Simulation summary

| Formula | Space group | System | Functional | Remark | Result | expt. |
|---|---|---|---|---|---|---|
| tetragonal AgCuAl₂S₄ | No. 82 | temperature: 300 | DFT (r2SCAN) | - | largest principal value of the r2SCAN BTE lattice thermal conductivity tensor at 300 K 2.09 W/m-K; average lattice thermal conductivity κ_L at 300 K without isotope scattering (Boltzmann transport equation, r2SCAN) 1.99 W/m-K; r2SCAN BTE 4ph share of heat-carrying phonon scattering at T = 300 K 22.9 %; thermal-conductivity-weighted median phonon mean free path at 300 K from r2SCAN BTE calculations 57.4 nm; aa component of the lattice thermal conductivity tensor at 300 K (BTE with r2SCAN force constants) 2.09 W/m-K; lattice thermal conductivity along the b axis at 300 K (BTE, r2SCAN) 2.09 W/m-K | - |
| hexagonal ScInO₃ | No. 185 | - | DFT (r2SCAN) | - | largest principal value of the r2SCAN BTE lattice thermal conductivity tensor at 300 K 3.65 W/m-K | - |
| trigonal NiAsO₃ | No. 162 | temperature: 300 | DFT (r2SCAN) | without scattering by spins | largest principal value of the r2SCAN BTE lattice thermal conductivity tensor at 300 K 21.34 W/m-K; average lattice thermal conductivity κ_L at 300 K without isotope scattering (Boltzmann transport equation, r2SCAN) 18.75 W/m-K; aa component of the lattice thermal conductivity tensor at 300 K (BTE with r2SCAN force constants) 21.34 W/m-K; lattice thermal conductivity along the b axis at 300 K (BTE, r2SCAN) 21.34 W/m-K; phonon thermal conductivity along the c axis at 300 K from r2SCAN Boltzmann transport calculations 13.09 W/m-K | - |
| tetragonal ordered ZnTe₀.₂₅Se₀.₇₅ | No. 121 | temperature: 300 | DFT (r2SCAN) | - | largest principal value of the r2SCAN BTE lattice thermal conductivity tensor at 300 K 12.73 W/m-K; average lattice thermal conductivity κ_L at 300 K without isotope scattering (Boltzmann transport equation, r2SCAN) 13.18 W/m-K; r2SCAN BTE 4ph share of heat-carrying phonon scattering at T = 300 K 14.4 %; thermal-conductivity-weighted median phonon mean free path at 300 K from r2SCAN BTE calculations 150.4 nm; aa component of the lattice thermal conductivity tensor at 300 K (BTE with r2SCAN force constants) 12.73 W/m-K; lattice thermal conductivity along the b axis at 300 K (BTE, r2SCAN) 12.73 W/m-K | - |
| monoclinic HgGa₄As₄S | No. 8 | temperature: 300 | DFT (r2SCAN) | - | largest principal value of the r2SCAN BTE lattice thermal conductivity tensor at 300 K 5.83 W/m-K; average lattice thermal conductivity κ_L at 300 K without isotope scattering (Boltzmann transport equation, r2SCAN) 4.18 W/m-K; r2SCAN BTE 4ph share of heat-carrying phonon scattering at T = 300 K 20.0 %; thermal-conductivity-weighted median phonon mean free path at 300 K from r2SCAN BTE calculations 26.3 nm; aa component of the lattice thermal conductivity tensor at 300 K (BTE with r2SCAN force constants) 3.55 W/m-K; lattice thermal conductivity along the b axis at 300 K (BTE, r2SCAN) 5.83 W/m-K | - |
| PbZrO4 | P2/c | temperature: 300, grain: 20 | DFT (r2SCAN) | - | largest principal value of the r2SCAN BTE lattice thermal conductivity tensor at 300 K 10.65 W/m-K; average lattice thermal conductivity κ_L at 300 K without isotope scattering (Boltzmann transport equation, r2SCAN) 9.13 W/m-K; r2SCAN BTE 4ph share of heat-carrying phonon scattering at T = 300 K 3.5 %; thermal-conductivity-weighted median phonon mean free path at 300 K from r2SCAN BTE calculations 48.4 nm; aa component of the lattice thermal conductivity tensor at 300 K (BTE with r2SCAN force constants) 9.93 W/m-K; lattice thermal conductivity along the b axis at 300 K (BTE, r2SCAN) 6.97 W/m-K | - |
| orthorhombic CaScO(BO₃) | No. 62 | - | DFT (r2SCAN) | - | largest principal value of the r2SCAN BTE lattice thermal conductivity tensor at 300 K 4.24 W/m-K | - |
| tetragonal ZnBeS₂ | No. 122 | temperature: 300, grain: 250 | DFT (r2SCAN) | - | largest principal value of the r2SCAN BTE lattice thermal conductivity tensor at 300 K 21.20 W/m-K; average lattice thermal conductivity κ_L at 300 K without isotope scattering (Boltzmann transport equation, r2SCAN) 22.21 W/m-K; r2SCAN BTE 4ph share of heat-carrying phonon scattering at T = 300 K 7.0 %; thermal-conductivity-weighted median phonon mean free path at 300 K from r2SCAN BTE calculations 243.1 nm; aa component of the lattice thermal conductivity tensor at 300 K (BTE with r2SCAN force constants) 21.20 W/m-K; lattice thermal conductivity along the b axis at 300 K (BTE, r2SCAN) 21.20 W/m-K | - |
| chalcopyrite CdGeAs₂ | - | temperature: 300 | r2SCAN+rVV10 | - | largest principal value of the r2SCAN BTE lattice thermal conductivity tensor at 300 K 7.06 W/m-K; average lattice thermal conductivity κ_L at 300 K without isotope scattering (Boltzmann transport equation, r2SCAN) 7.13 W/m-K; r2SCAN BTE 4ph share of heat-carrying phonon scattering at T = 300 K 15.0 %; thermal-conductivity-weighted median phonon mean free path at 300 K from r2SCAN BTE calculations 229.1 nm; aa component of the lattice thermal conductivity tensor at 300 K (BTE with r2SCAN force constants) 7.06 W/m-K; lattice thermal conductivity along the b axis at 300 K (BTE, r2SCAN) 7.06 W/m-K | thermal conductivity = 4.18 W/(m K) (single crystal, in the basal plane) |
| Ca3Sb2 | Ia-3 | - | DFT (r2SCAN) | - | largest principal value of the r2SCAN BTE lattice thermal conductivity tensor at 300 K 2.34 W/m-K | - |
| wurtzite CdSe | P63mc | - | r2SCAN+rVV10 | - | largest principal value of the r2SCAN BTE lattice thermal conductivity tensor at 300 K 5.56 W/m-K | - |
| GaAlAsP | Cc | temperature: 300 | DFT (r2SCAN) | - | largest principal value of the r2SCAN BTE lattice thermal conductivity tensor at 300 K 34.41 W/m-K; average lattice thermal conductivity κ_L at 300 K without isotope scattering (Boltzmann transport equation, r2SCAN) 33.65 W/m-K; four-phonon contribution to the total scattering rate of heat-carrying phonons at 300 K (r2SCAN) 6.09 %; thermal-conductivity-weighted median phonon mean free path at 300 K from r2SCAN BTE calculations 312.9 nm; aa component of the lattice thermal conductivity tensor at 300 K (BTE with r2SCAN force constants) 33.37 W/m-K; lattice thermal conductivity along the b axis at 300 K (BTE, r2SCAN) 31.40 W/m-K | - |
| Sc3AlO6 | Cmc21 | - | DFT (r2SCAN) | - | largest principal value of the r2SCAN BTE lattice thermal conductivity tensor at 300 K 5.76 W/m-K | - |
| Nd2MgTiO6 | P21/c | - | DFT (r2SCAN) | - | largest principal value of the r2SCAN BTE lattice thermal conductivity tensor at 300 K 6.28 W/m-K | - |
| CuCd2GaTe4 | I-42m | - | DFT (r2SCAN) | - | largest principal value of the r2SCAN BTE lattice thermal conductivity tensor at 300 K 4.51 W/m-K | - |
| rhombohedral CaTi(BO₃)₂ | No. 148 | - | DFT (r2SCAN) | - | largest principal value of the r2SCAN BTE lattice thermal conductivity tensor at 300 K 10.33 W/m-K | - |
| orthorhombic NaMg₂F₅ | No. 63 | - | DFT (r2SCAN) | - | largest principal value of the r2SCAN BTE lattice thermal conductivity tensor at 300 K 5.85 W/m-K | - |
| trigonal NdSiBO₅ | No. 144 | - | DFT (r2SCAN) | - | largest principal value of the r2SCAN BTE lattice thermal conductivity tensor at 300 K 6.12 W/m-K | - |
| Mg2VO3 | I4/mmm | temperature: 300 | DFT (r2SCAN) | without scattering by spins | largest principal value of the r2SCAN BTE lattice thermal conductivity tensor at 300 K 38.84 W/m-K; average lattice thermal conductivity κ_L at 300 K without isotope scattering (Boltzmann transport equation, r2SCAN) 34.83 W/m-K; aa component of the lattice thermal conductivity tensor at 300 K (BTE with r2SCAN force constants) 38.84 W/m-K; lattice thermal conductivity along the b axis at 300 K (BTE, r2SCAN) 38.84 W/m-K; phonon thermal conductivity along the c axis at 300 K from r2SCAN Boltzmann transport calculations 22.78 W/m-K | - |
| monoclinic Zn₂Sn₂AsP₃ | No. 5 | - | DFT (r2SCAN) | - | largest principal value of the r2SCAN BTE lattice thermal conductivity tensor at 300 K 27.11 W/m-K | - |
| Sn5Te6 | C2/m | temperature: 300 | DFT (r2SCAN) | without scattering by electrons; metallic, and in good metals electrons carry most of the heat; the lattice part leaves out scattering by electrons, so may be too high | largest principal value of the r2SCAN BTE lattice thermal conductivity tensor at 300 K 1.40 W/m-K; average lattice thermal conductivity κ_L at 300 K without isotope scattering (Boltzmann transport equation, r2SCAN) 1.13 W/m-K; aa component of the lattice thermal conductivity tensor at 300 K (BTE with r2SCAN force constants) 1.19 W/m-K; lattice thermal conductivity along the b axis at 300 K (BTE, r2SCAN) 1.05 W/m-K; phonon thermal conductivity along the c axis at 300 K from r2SCAN Boltzmann transport calculations 1.28 W/m-K | - |
| rhombohedral CaZnTeS | No. 160 | - | r2SCAN+rVV10 | - | largest principal value of the r2SCAN BTE lattice thermal conductivity tensor at 300 K 3.96 W/m-K | - |
| orthorhombic Mg₃Ti₂O₇ | No. 36 | - | DFT (r2SCAN) | - | largest principal value of the r2SCAN BTE lattice thermal conductivity tensor at 300 K 4.04 W/m-K | - |
| Zn₂SiO₄-III | No. 62 | - | DFT (r2SCAN) | - | largest principal value of the r2SCAN BTE lattice thermal conductivity tensor at 300 K 12.80 W/m-K | - |